Relaxed structures from a DFT study of interstitial C at the Si core of the Frank partial of vacancy type in SiC (P63mc)

They can include metastable forms and reference structures, such as a clean host or a free molecule. Learned potentials proposed many of the starting structures, and made any amorphous part.

The defect in the perfect supercell (C385Si384, charge -1, net moment 1 μB), relaxed in r2SCAN:
769
Lattice="15.992 -20.1532 0 15.992 20.1532 0 0 0 12.3107" pbc="T T T"
C 17.943 -15.619 0.018
Si 16.018 -15.47 0.031
C 15.997 -13.3 0.006
C 21.33 -13.222 0.007
Si 14.248 -12.629 0.002
Si 19.549 -12.586 0.008
C 14.218 -10.712 0.001
C 19.551 -10.692 0.005
Si 10.661 -10.076 -0.001
Si 15.993 -10.088 0.003
Si 21.323 -10.075 0.004
C 10.66 -8.187 0
C 15.992 -8.191 0.002
C 21.324 -8.186 0.002
Si 7.108 -7.559 0
Si 12.439 -7.561 0.001
Si 17.767 -7.561 0.002
Si 23.1 -7.557 0
C 7.108 -5.664 0.001
C 12.438 -5.664 0.001
C 17.768 -5.663 0.001
Si 5.331 -5.04 0
Si 10.661 -5.041 0.001
Si 15.991 -5.042 0.001
Si 21.322 -5.04 -0.001
C 5.331 -3.152 0.002
C 10.661 -3.151 0.002
C 15.991 -3.152 0.001
Si 8.884 -2.52 0.003
Si 14.215 -2.522 0.001
Si 19.544 -2.521 -0.001
C 3.555 -0.627 0.001
C 8.886 -0.625 0.005
C 14.215 -0.626 0.002
Si 5.331 0.004 0.005
Si 10.662 -0.002 0.004
Si 15.991 -0.003 0.001
C 5.345 1.893 0.011
C 10.666 1.887 0.004
C 15.992 1.886 0
Si 7.118 2.521 0.006
Si 12.441 2.517 0.002
C 7.122 4.416 0.007
C 12.443 4.412 0.002
C 28.432 4.423 0.003
Si 5.343 5.04 0.011
Si 10.666 5.036 0.004
Si 15.993 5.035 0
C 10.665 6.925 0.003
C 15.993 6.923 0
Si 8.886 7.556 0.004
Si 14.216 7.554 0.001
C 14.216 9.448 0
C 19.545 9.449 -0.001
C 8.886 9.451 0.003
Si 10.661 10.073 0.001
Si 15.992 10.071 -0.001
Si 21.323 10.073 -0.001
C 10.661 11.96 -0.001
C 21.323 11.961 0
Si 17.984 -17.485 0.107
C 16.23 -17.473 0.338
C 13.308 -13.194 1.542
Si 11.544 -12.582 1.536
Si 16.872 -12.622 1.522
C 11.543 -10.691 1.539
C 16.882 -10.706 1.541
C 22.214 -10.698 1.544
Si 7.996 -10.078 1.538
Si 13.33 -10.084 1.536
Si 18.655 -10.081 1.544
C 7.995 -8.189 1.539
C 13.327 -8.19 1.539
C 18.658 -8.187 1.542
C 23.989 -8.189 1.539
Si 9.773 -7.558 1.539
Si 15.104 -7.561 1.54
Si 20.433 -7.558 1.54
Si 25.765 -7.56 1.538
C 9.772 -5.663 1.54
C 15.103 -5.664 1.54
C 20.434 -5.662 1.538
C 25.764 -5.666 1.536
Si 7.996 -5.039 1.54
Si 13.327 -5.042 1.54
Si 18.656 -5.04 1.539
Si 23.988 -5.039 1.536
C 2.665 -3.153 1.537
C 7.996 -3.151 1.541
C 13.326 -3.152 1.54
C 18.656 -3.151 1.538
C 23.986 -3.151 1.535
C 29.31 -3.174 1.54
Si 6.219 -2.518 1.541
Si 11.55 -2.521 1.541
Si 16.879 -2.521 1.539
Si 22.21 -2.52 1.536
Si 27.542 -2.519 1.532
C 0.883 -0.615 1.517
C 6.221 -0.624 1.544
C 11.551 -0.626 1.542
C 16.879 -0.626 1.539
C 22.208 -0.625 1.535
C 27.545 -0.621 1.53
Si 2.672 0.009 1.537
Si 7.998 0 1.544
Si 13.327 -0.003 1.541
Si 18.655 -0.003 1.537
Si 23.986 -0.001 1.533
Si 29.333 0.002 1.518
C 8.006 1.889 1.548
C 13.329 1.886 1.541
C 18.655 1.886 1.537
C 23.983 1.888 1.532
C 29.358 1.901 1.52
Si 9.78 2.518 1.544
Si 15.104 2.517 1.539
Si 20.432 2.518 1.535
Si 25.763 2.519 1.528
C 9.782 4.413 1.544
C 15.105 4.411 1.539
C 20.432 4.412 1.536
C 25.759 4.414 1.534
Si 8.005 5.038 1.547
Si 13.329 5.035 1.54
Si 18.657 5.035 1.537
Si 23.986 5.037 1.534
C 8.002 6.927 1.545
C 13.329 6.924 1.54
C 18.657 6.924 1.538
C 23.985 6.926 1.537
Si 6.222 7.56 1.547
Si 11.551 7.555 1.541
Si 16.881 7.554 1.538
Si 22.211 7.556 1.537
C 11.551 9.449 1.54
C 16.881 9.448 1.538
C 22.21 9.451 1.538
Si 7.997 10.076 1.542
Si 13.327 10.072 1.538
Si 18.657 10.073 1.538
C 13.326 11.959 1.537
C 18.657 11.961 1.538
Si 15.104 12.59 1.536
Si 20.434 12.594 1.538
C 15.102 14.482 1.535
C 20.434 14.488 1.539
Si 13.322 15.1 1.538
Si 18.656 15.112 1.537
Si 16.879 17.633 1.532
Si 13.3 -15.068 1.563
Si 18.711 -15.059 1.569
C 18.678 -13.187 1.566
C 2.762 1.883 1.603
Si 4.502 2.524 1.582
C 4.486 4.422 1.569
Si 15.108 -17.492 1.726
C 15.031 -15.627 1.675
Si 15.989 -20.146 3.068
Si 17.783 -17.621 3.092
C 17.774 -15.72 3.082
Si 15.989 -15.064 3.122
C 10.655 -13.222 3.076
C 16.003 -13.191 3.102
C 21.334 -13.218 3.091
Si 14.218 -12.588 3.079
Si 19.554 -12.576 3.095
C 8.882 -10.7 3.078
C 14.215 -10.694 3.081
C 19.553 -10.685 3.09
Si 10.66 -10.075 3.078
Si 15.997 -10.081 3.078
Si 21.326 -10.072 3.084
C 10.66 -8.186 3.079
C 15.993 -8.188 3.08
C 21.326 -8.184 3.08
Si 7.108 -7.558 3.078
Si 12.439 -7.56 3.078
Si 17.769 -7.558 3.079
Si 23.1 -7.556 3.078
C 7.107 -5.664 3.079
C 12.438 -5.664 3.079
C 17.768 -5.662 3.078
C 23.099 -5.662 3.075
Si 5.33 -5.039 3.078
Si 10.662 -5.041 3.079
Si 15.991 -5.041 3.078
Si 21.322 -5.039 3.076
Si 26.652 -5.04 3.074
C 5.331 -3.152 3.079
C 10.662 -3.151 3.08
C 15.991 -3.151 3.078
C 21.321 -3.15 3.075
C 26.651 -3.152 3.071
Si 3.553 -2.518 3.079
Si 8.885 -2.52 3.08
Si 14.214 -2.522 3.079
Si 19.544 -2.52 3.076
Si 24.875 -2.519 3.073
C 3.556 -0.627 3.081
C 8.887 -0.625 3.083
C 14.215 -0.626 3.079
C 19.543 -0.626 3.076
C 24.874 -0.625 3.071
C 30.207 -0.627 3.064
Si 5.336 0 3.087
Si 10.663 -0.002 3.082
Si 15.991 -0.003 3.078
Si 21.32 -0.001 3.074
Si 26.654 0 3.067
C 5.372 1.887 3.111
C 10.667 1.887 3.083
C 15.991 1.886 3.077
C 21.318 1.887 3.073
C 26.652 1.888 3.065
Si 7.132 2.521 3.097
Si 12.442 2.517 3.081
Si 17.767 2.517 3.076
Si 23.096 2.519 3.07
Si 28.43 2.526 3.061
C 7.13 4.416 3.093
C 12.444 4.412 3.08
C 17.768 4.412 3.076
C 23.094 4.413 3.073
C 28.406 4.42 3.087
Si 5.354 5.045 3.098
Si 10.667 5.036 3.082
Si 15.993 5.035 3.077
Si 21.32 5.036 3.074
Si 26.642 5.04 3.079
C 10.665 6.925 3.081
C 15.993 6.923 3.077
C 21.32 6.925 3.076
Si 8.888 7.557 3.083
Si 14.216 7.554 3.078
Si 19.545 7.555 3.076
Si 24.875 7.558 3.077
C 14.216 9.448 3.077
C 19.545 9.45 3.077
C 8.887 9.452 3.081
Si 10.662 10.073 3.079
Si 15.993 10.072 3.076
Si 21.322 10.074 3.077
C 10.661 11.961 3.077
C 15.993 11.96 3.075
C 21.322 11.963 3.077
Si 12.437 12.59 3.077
Si 17.769 12.593 3.076
C 12.435 14.481 3.076
C 17.768 14.487 3.076
Si 15.991 15.111 3.072
C 15.991 16.999 3.07
Si 14.214 17.631 3.067
C 16.004 -18.272 3.151
Si 15.109 -17.63 4.645
C 15.105 -15.732 4.646
Si 13.325 -15.114 4.618
Si 18.662 -15.11 4.627
C 13.326 -13.223 4.618
C 18.666 -13.218 4.629
Si 11.55 -12.596 4.615
Si 16.889 -12.578 4.629
C 11.549 -10.699 4.616
C 16.887 -10.686 4.626
C 22.216 -10.696 4.623
Si 7.995 -10.078 4.616
Si 13.329 -10.077 4.618
Si 18.661 -10.068 4.625
C 7.995 -8.189 4.617
C 13.326 -8.187 4.619
C 18.659 -8.18 4.621
C 23.989 -8.188 4.617
Si 9.773 -7.558 4.618
Si 15.104 -7.559 4.618
Si 20.435 -7.555 4.618
Si 25.765 -7.559 4.615
C 9.773 -5.663 4.618
C 15.103 -5.663 4.618
C 20.434 -5.66 4.616
C 25.763 -5.664 4.612
Si 7.996 -5.04 4.618
Si 13.326 -5.041 4.618
Si 18.656 -5.039 4.616
Si 23.987 -5.039 4.613
C 2.666 -3.154 4.616
C 7.997 -3.152 4.619
C 13.326 -3.152 4.618
C 18.656 -3.15 4.615
C 23.985 -3.151 4.612
C 29.317 -3.154 4.608
Si 6.22 -2.52 4.62
Si 11.55 -2.521 4.619
Si 16.879 -2.521 4.617
Si 22.209 -2.52 4.613
Si 27.541 -2.519 4.609
C 0.892 -0.63 4.604
C 6.224 -0.627 4.625
C 11.551 -0.626 4.62
C 16.878 -0.626 4.616
C 22.207 -0.625 4.612
C 27.54 -0.624 4.607
Si 2.668 0.004 4.619
Si 8 -0.002 4.624
Si 13.327 -0.003 4.619
Si 18.654 -0.003 4.614
Si 23.985 -0.001 4.609
Si 29.319 0.003 4.603
C 2.679 1.893 4.635
C 8.014 1.886 4.632
C 13.329 1.886 4.619
C 18.653 1.886 4.614
C 23.981 1.887 4.607
C 29.316 1.893 4.605
Si 4.455 2.522 4.633
Si 9.784 2.518 4.626
Si 15.105 2.517 4.617
Si 20.429 2.518 4.611
Si 25.759 2.52 4.604
C 4.452 4.418 4.628
C 9.784 4.413 4.624
C 15.106 4.411 4.617
C 20.43 4.412 4.612
C 25.751 4.415 4.614
Si 8.008 5.039 4.628
Si 13.33 5.035 4.618
Si 18.656 5.036 4.614
Si 23.981 5.037 4.613
C 8.004 6.928 4.624
C 13.329 6.923 4.617
C 18.656 6.924 4.615
C 23.983 6.927 4.615
Si 6.226 7.562 4.626
Si 11.553 7.555 4.619
Si 16.881 7.554 4.616
Si 22.209 7.557 4.615
C 11.552 9.45 4.617
C 16.881 9.448 4.615
C 22.209 9.451 4.616
Si 7.999 10.077 4.62
Si 13.328 10.072 4.616
Si 18.657 10.074 4.615
C 13.327 11.959 4.615
C 18.657 11.962 4.615
Si 15.103 12.592 4.613
Si 20.434 12.594 4.616
C 15.102 14.485 4.611
C 20.434 14.488 4.617
Si 13.325 15.111 4.611
Si 18.657 15.113 4.615
Si 16.881 17.633 4.609
C 15.997 -18.27 6.149
Si 26.652 -5.04 6.15
C 26.65 -3.152 6.147
Si 24.874 -2.52 6.149
C 24.87 -0.626 6.148
C 30.206 -0.626 6.142
Si 0.003 -0.003 6.142
Si 26.648 0 6.144
C 21.313 1.886 6.148
C 26.639 1.888 6.141
Si 23.088 2.519 6.144
Si 28.418 2.521 6.137
C 23.089 4.413 6.15
C 12.436 14.486 6.149
Si 15.99 15.11 6.149
C 15.99 16.996 6.145
Si 14.213 17.633 6.146
Si 17.773 -17.632 6.17
C 17.773 -15.735 6.168
Si 15.993 -15.108 6.17
C 10.658 -13.226 6.153
C 15.998 -13.218 6.165
C 21.33 -13.223 6.164
Si 14.218 -12.596 6.158
Si 19.55 -12.593 6.165
C 8.883 -10.701 6.155
C 14.217 -10.699 6.157
C 19.551 -10.696 6.162
Si 10.662 -10.079 6.156
Si 15.995 -10.075 6.162
Si 21.325 -10.075 6.16
C 10.661 -8.189 6.156
C 15.992 -8.185 6.16
C 21.324 -8.186 6.157
Si 7.107 -7.558 6.156
Si 12.439 -7.559 6.158
Si 17.768 -7.555 6.158
Si 23.099 -7.557 6.155
C 7.107 -5.664 6.156
C 12.438 -5.663 6.157
C 17.768 -5.66 6.156
C 23.098 -5.663 6.152
Si 5.33 -5.04 6.156
Si 10.662 -5.041 6.157
Si 15.991 -5.04 6.157
Si 21.321 -5.039 6.154
C 5.331 -3.152 6.157
C 10.662 -3.152 6.158
C 15.991 -3.151 6.156
C 21.32 -3.151 6.152
Si 3.553 -2.519 6.156
Si 8.885 -2.521 6.159
Si 14.214 -2.521 6.157
Si 19.543 -2.521 6.154
C 3.556 -0.625 6.159
C 8.888 -0.627 6.162
C 14.215 -0.626 6.157
C 19.541 -0.626 6.153
Si 5.332 0 6.162
Si 10.664 -0.003 6.16
Si 15.991 -0.003 6.156
Si 21.317 -0.002 6.15
C 5.34 1.888 6.171
C 10.67 1.886 6.163
C 15.992 1.886 6.156
Si 7.115 2.519 6.166
Si 12.443 2.517 6.159
Si 17.768 2.517 6.154
C 7.116 4.415 6.163
C 12.445 4.412 6.158
C 17.769 4.412 6.154
C 28.42 4.415 6.152
Si 5.335 5.04 6.166
Si 10.669 5.036 6.16
Si 15.993 5.035 6.155
Si 21.317 5.037 6.152
Si 26.647 5.038 6.151
C 10.667 6.925 6.159
C 15.993 6.923 6.155
C 21.319 6.925 6.153
Si 8.89 7.558 6.16
Si 14.217 7.554 6.156
Si 19.545 7.555 6.154
Si 24.875 7.557 6.154
C 14.216 9.448 6.155
C 19.545 9.45 6.154
C 8.889 9.453 6.158
Si 10.663 10.074 6.156
Si 15.993 10.072 6.154
Si 21.322 10.075 6.154
C 10.662 11.962 6.154
C 15.992 11.959 6.152
C 21.322 11.963 6.155
Si 12.438 12.592 6.152
Si 17.769 12.593 6.154
C 17.768 14.486 6.153
Si 15.098 -17.633 7.651
C 15.1 -15.739 7.69
Si 13.322 -15.118 7.692
Si 18.658 -15.113 7.709
C 13.325 -13.227 7.694
C 18.663 -13.222 7.702
Si 11.55 -12.598 7.694
Si 16.882 -12.596 7.708
C 11.549 -10.701 7.694
C 16.884 -10.698 7.701
C 22.216 -10.698 7.698
Si 7.996 -10.079 7.693
Si 13.329 -10.081 7.698
Si 18.659 -10.073 7.698
C 7.995 -8.189 7.694
C 13.326 -8.189 7.697
C 18.657 -8.184 7.696
C 23.989 -8.188 7.694
Si 9.773 -7.559 7.695
Si 15.104 -7.56 7.699
Si 20.434 -7.556 7.696
Si 25.765 -7.56 7.692
C 9.773 -5.664 7.696
C 15.103 -5.663 7.696
C 20.434 -5.661 7.693
C 25.762 -5.666 7.688
Si 7.996 -5.04 7.695
Si 13.326 -5.041 7.696
Si 18.656 -5.04 7.695
Si 23.986 -5.04 7.69
C 2.666 -3.156 7.693
C 7.997 -3.152 7.697
C 13.327 -3.152 7.696
C 18.656 -3.15 7.694
C 23.983 -3.153 7.687
C 29.314 -3.157 7.683
Si 6.219 -2.52 7.697
Si 11.55 -2.521 7.697
Si 16.879 -2.521 7.695
Si 22.207 -2.521 7.69
Si 27.538 -2.521 7.686
C 0.891 -0.64 7.674
C 6.221 -0.626 7.7
C 11.552 -0.627 7.698
C 16.879 -0.626 7.695
C 22.203 -0.627 7.689
C 27.534 -0.627 7.683
Si 2.664 0 7.699
Si 7.997 -0.002 7.7
Si 13.328 -0.003 7.697
Si 18.655 -0.003 7.693
Si 23.978 -0.002 7.685
Si 29.313 0 7.68
C 2.667 1.89 7.715
C 8.003 1.886 7.703
C 13.331 1.886 7.697
C 18.654 1.886 7.692
C 23.966 1.886 7.679
C 29.302 1.889 7.669
Si 4.443 2.52 7.707
Si 9.778 2.518 7.7
Si 15.105 2.517 7.695
Si 20.431 2.517 7.69
Si 25.737 2.519 7.673
C 4.448 4.416 7.704
C 9.782 4.413 7.697
C 15.106 4.411 7.695
C 20.431 4.412 7.691
C 25.749 4.414 7.684
Si 8.005 5.038 7.699
Si 13.331 5.035 7.696
Si 18.656 5.035 7.693
Si 23.98 5.038 7.688
C 8.003 6.927 7.698
C 13.33 6.923 7.695
C 18.656 6.924 7.693
C 23.983 6.927 7.692
Si 6.225 7.56 7.7
Si 11.553 7.555 7.697
Si 16.881 7.554 7.694
Si 22.209 7.556 7.692
C 11.552 9.449 7.695
C 16.881 9.448 7.693
C 22.21 9.451 7.693
Si 7.998 10.076 7.697
Si 13.327 10.071 7.693
Si 18.657 10.073 7.693
C 13.326 11.957 7.691
C 18.658 11.96 7.692
Si 15.102 12.588 7.689
Si 20.434 12.593 7.694
C 15.1 14.479 7.685
C 20.434 14.487 7.694
Si 13.324 15.109 7.687
Si 18.657 15.111 7.693
Si 16.88 17.625 7.683
C 15.988 -18.284 9.137
Si 15.981 -15.121 9.243
C 10.656 -13.225 9.231
C 15.992 -13.231 9.24
C 21.331 -13.221 9.236
Si 14.218 -12.603 9.239
Si 19.551 -12.579 9.234
C 8.883 -10.701 9.232
C 14.216 -10.704 9.235
C 19.553 -10.688 9.233
Si 10.663 -10.08 9.234
Si 15.995 -10.085 9.242
Si 21.325 -10.073 9.236
C 10.661 -8.19 9.234
C 15.992 -8.19 9.236
C 21.325 -8.185 9.234
Si 7.108 -7.559 9.233
Si 12.439 -7.561 9.236
Si 17.768 -7.559 9.236
Si 23.1 -7.557 9.233
C 7.107 -5.664 9.234
C 12.438 -5.665 9.235
C 17.768 -5.663 9.234
C 23.099 -5.662 9.231
Si 5.331 -5.04 9.233
Si 10.662 -5.041 9.235
Si 15.991 -5.041 9.235
Si 21.322 -5.04 9.232
Si 26.65 -5.044 9.226
C 5.331 -3.152 9.235
C 10.662 -3.152 9.235
C 15.991 -3.151 9.234
C 21.321 -3.151 9.231
C 26.645 -3.158 9.222
Si 3.552 -2.519 9.235
Si 8.885 -2.521 9.236
Si 14.215 -2.522 9.235
Si 19.544 -2.521 9.232
Si 24.87 -2.522 9.226
C 3.552 -0.622 9.241
C 8.887 -0.626 9.238
C 14.215 -0.626 9.235
C 19.542 -0.626 9.232
C 24.862 -0.63 9.222
C 30.2 -0.634 9.218
Si 5.329 0 9.239
Si 10.663 -0.003 9.237
Si 15.992 -0.003 9.234
Si 21.319 -0.002 9.229
Si 26.635 -0.004 9.217
C 5.336 1.887 9.243
C 10.667 1.886 9.238
C 15.992 1.886 9.234
C 21.317 1.886 9.229
C 26.603 1.883 9.2
Si 7.112 2.52 9.24
Si 12.441 2.517 9.236
Si 17.768 2.517 9.232
Si 23.093 2.518 9.226
Si 28.364 2.519 9.186
C 7.122 4.415 9.235
C 12.443 4.412 9.235
C 17.769 4.411 9.232
C 23.094 4.413 9.229
C 28.405 4.412 9.219
Si 5.346 5.041 9.236
Si 10.666 5.036 9.236
Si 15.993 5.035 9.233
Si 21.321 5.036 9.23
Si 26.642 5.039 9.224
C 10.665 6.925 9.236
C 15.993 6.923 9.233
C 21.32 6.925 9.231
Si 8.888 7.557 9.237
Si 14.216 7.554 9.234
Si 19.545 7.555 9.232
Si 24.875 7.557 9.231
C 14.216 9.448 9.232
C 19.545 9.449 9.232
C 8.887 9.451 9.236
Si 10.662 10.073 9.234
Si 15.992 10.071 9.232
Si 21.323 10.073 9.232
C 10.661 11.96 9.231
C 15.992 11.958 9.23
C 21.323 11.961 9.232
Si 12.437 12.588 9.228
Si 17.769 12.59 9.231
C 12.434 14.478 9.223
C 17.769 14.482 9.23
Si 15.988 15.099 9.223
C 15.985 16.978 9.214
Si 14.211 17.623 9.223
Si 15.992 20.137 9.206
Si 17.754 -17.623 9.255
C 17.772 -15.728 9.254
Si 14.96 -17.687 10.569
C 15.057 -15.797 10.714
C 0.901 -0.696 10.721
C 29.196 1.866 10.696
Si 16.887 17.593 10.744
Si 13.323 -15.12 10.761
Si 18.702 -15.064 10.771
C 13.325 -13.232 10.771
C 18.675 -13.191 10.764
Si 11.554 -12.599 10.773
Si 16.869 -12.627 10.804
C 11.549 -10.702 10.773
C 16.882 -10.71 10.777
C 22.214 -10.698 10.775
Si 7.996 -10.079 10.771
Si 13.331 -10.087 10.777
Si 18.654 -10.082 10.775
C 7.995 -8.189 10.772
C 13.327 -8.192 10.774
C 18.657 -8.188 10.774
C 23.989 -8.189 10.772
Si 9.773 -7.558 10.772
Si 15.104 -7.562 10.775
Si 20.433 -7.559 10.773
Si 25.765 -7.56 10.77
C 9.772 -5.663 10.773
C 15.103 -5.664 10.773
C 20.433 -5.663 10.771
C 25.764 -5.666 10.768
Si 7.996 -5.04 10.773
Si 13.327 -5.042 10.774
Si 18.656 -5.041 10.773
Si 23.987 -5.04 10.769
C 2.674 -3.172 10.77
C 7.996 -3.151 10.774
C 13.326 -3.152 10.773
C 18.656 -3.151 10.771
C 23.985 -3.152 10.768
C 29.304 -3.178 10.752
Si 6.219 -2.519 10.774
Si 11.55 -2.521 10.774
Si 16.88 -2.521 10.772
Si 22.209 -2.521 10.769
Si 27.53 -2.53 10.76
C 6.221 -0.624 10.777
C 11.551 -0.626 10.775
C 16.879 -0.626 10.772
C 22.206 -0.626 10.768
C 27.515 -0.641 10.754
Si 2.651 0.002 10.784
Si 7.997 -0.001 10.777
Si 13.327 -0.003 10.774
Si 18.656 -0.003 10.771
Si 23.983 -0.002 10.766
Si 29.286 -0.019 10.75
C 2.653 1.899 10.809
C 8.004 1.888 10.777
C 13.329 1.886 10.774
C 18.655 1.886 10.771
C 23.98 1.886 10.766
Si 4.448 2.525 10.778
Si 9.778 2.518 10.776
Si 15.105 2.517 10.772
Si 20.432 2.517 10.769
Si 25.758 2.518 10.762
C 4.474 4.42 10.768
C 9.781 4.413 10.775
C 15.105 4.411 10.772
C 20.432 4.412 10.769
C 25.759 4.413 10.767
Si 8.003 5.038 10.777
Si 13.329 5.035 10.773
Si 18.657 5.035 10.77
Si 23.986 5.036 10.768
C 8.001 6.927 10.776
C 13.329 6.923 10.773
C 18.657 6.924 10.771
C 23.985 6.925 10.769
Si 6.222 7.559 10.777
Si 11.552 7.555 10.774
Si 16.881 7.554 10.771
Si 22.21 7.555 10.77
C 11.551 9.449 10.773
C 16.881 9.448 10.771
C 22.209 9.45 10.771
Si 7.997 10.075 10.774
Si 13.327 10.071 10.771
Si 18.657 10.072 10.771
C 13.326 11.958 10.769
C 18.658 11.96 10.77
Si 15.103 12.588 10.769
Si 20.436 12.591 10.771
C 15.101 14.479 10.766
C 20.438 14.482 10.772
Si 13.321 15.097 10.76
Si 18.662 15.102 10.77
C 15.703 -18.585 11.919
Si 15.945 19.997 12.242
C 10.657 -13.225 12.309
C 8.882 -10.701 12.309
C 23.099 -5.663 12.309
Si 26.652 -5.043 12.307
C 21.321 -3.151 12.308
C 26.65 -3.156 12.306
Si 3.552 -2.521 12.309
Si 24.875 -2.52 12.306
C 30.148 -0.706 12.286
C 19.543 -0.626 12.309
C 24.872 -0.626 12.305
Si 21.32 -0.002 12.308
Si 26.651 -0.001 12.301
C 21.318 1.887 12.307
C 26.652 1.888 12.304
Si 17.768 2.517 12.309
Si 23.096 2.518 12.305
Si 28.438 2.527 12.291
C 17.768 4.412 12.309
C 23.095 4.413 12.307
Si 21.321 5.036 12.308
Si 26.655 5.037 12.307
C 21.321 6.925 12.309
Si 19.546 7.555 12.309
Si 24.876 7.556 12.308
C 15.992 11.958 12.308
Si 12.437 12.589 12.308
Si 17.769 12.59 12.309
C 12.436 14.481 12.306
C 17.769 14.482 12.309
Si 15.99 15.105 12.306
C 15.986 16.991 12.299
Si 14.184 17.588 12.298
